Computed values

When C at the Σ5 twist boundary on the (001) plane of bcc Mo (interstitial, 2.01 solute atoms/nm²) is calculated with r²SCAN, the shortest C-Mo distance is 2.11 Å, the Bader charge of the C solute is -1.52 e and the expansion normal to the boundary, relative to the clean one is 0.09 Å.